Calculated properties

With r2SCAN+D4, we obtain for Hf2Nb(SH)S5 (space group Cm) a magnetic moment per atom of 0.00 μB/atom.